First-principles data

Pt2PdFe (P4/mmm, No. 123) (lattice fixed to that of FePdNi2) was studied in GGA-PBEsol, where its net magnetic moment equals 0.92 μB per atom.

Within EAM (force field), Ni6PtFe (Pmm2, No. 25) ((001) biaxial strain, ε = -1%) is found to have a volume of 11.0 Å³ per atom.

Within PET-OMat-S (machine-learned potential), ordered Zr0.125Ti0.875N (C2/m, No. 12) is found to have a lowest optical phonon at the zone centre (negative if imaginary) of 152.2 cm⁻¹.

Within HSEsol, Hg5CoO6 (P3m1, No. 156) is found to have a calculated band gap of 0.00 eV.

ordered CdS0.5Se0.25Te0.25 (Cm, No. 8) (uniaxial [010] strain of +1.5%) was studied in SevenNet-0 (machine-learned potential), where its volume equals 29.6 Å³ per atom.

Within WC, ZrO2 (P4_2/nmc, No. 137) is found to have a shear modulus (Hill average) of 85.40 GPa, a Young's modulus (Hill average) of 224.8 GPa, an elastic constant C11 of 390.5 GPa, an elastic constant C12 of 225.3 GPa and an elastic constant C33 of 338.8 GPa. Experiment gives it a Young's modulus of 207 GPa (tetragonal, ceramic). Experiment gives ZrO2 (monoclinic, P21/c) a shear modulus of 97 GPa (polycrystal, extrapolated to zero porosity).

ordered W0.5Mo0.5Se0.75Te1.25 (P3m1, No. 156) was studied in rev-vdW-DF2, where its formation energy equals -0.30 eV per atom.

Within GGA-PBE, NbTiHfN3 (Cmcm, No. 63) is found to have a density of states within about 0.4 eV of the Fermi level of 0.422 states/eV per atom.

Within r²SCAN, MoReC2Se2 (P2/m) is found to have a density of states within about 0.2 eV of the Fermi level of 0.358 states/eV per atom.

Within WC, Co2Fe2N (P4/mmm, No. 123) is found to have a density of states within about 0.2 eV of the Fermi level of 0.927 states/eV per atom, a spin polarisation near the Fermi level of -40.82 % and a largest spin moment on one atom of 2.261 μB.

Co2Mo (Fd-3m, No. 227) was studied in LAK (remark: doubtful: it includes the strain energy of another functional's geometry), where its formation energy equals 0.17 eV per atom.

Sc2YAs3 (P4/mmm, No. 123) was studied in LDA, where its volume equals 20.6 Å³ per atom.